[rev-vdW-DF2] NH2NH(ads) on Rh(111): smallest bond length between N of the adsorbate and Rh of the surface = 2.07 Å, N-H bond length of the adsorbed species = 1.03 Å, length of the N–N bond in the adsorbed state = 1.45 Å